First-principles data

## Ag/GaP(110) interface with an interlayer of 3 atomic layers of BeTe
PBEsol line-up and work functions (HSE06 valence edge cancels) results
pinning slope S: 0.33

## Rh on 2-plane ZnSe on GaP(110)
PBEsol line-up and work functions (HSE06 valence edge cancels) results
pinning slope S: 0.13

## Ca/GaP(110) interface with an interlayer of 3 atomic layers of MgS
PBEsol line-up and work functions (HSE06 valence edge cancels) results
pinning slope S: 0.35

## Ag electrode separated from the Ge(110) substrate by 3 BeTe planes
PBEsol line-up and work functions (HSE06 valence edge cancels) results
pinning slope S: 0.20

## Rh/GaP(110) interface with an interlayer of 1 atomic layers of AlP
PBEsol line-up and work functions (HSE06 valence edge cancels) results
pinning slope S: 0.14

## Al overlayer separated from the (110) face of GaP by 1 silicon planes
PBEsol line-up and work functions (HSE06 valence edge cancels) results
pinning slope S: 0.097